{"formula": "(010) YGe₂NbO₆ surface", "sg": "Amm2, No. 38", "case": "12.4 Å slab", "xc": "HSE06", "computed smallest direct gap [eV]": 3.881}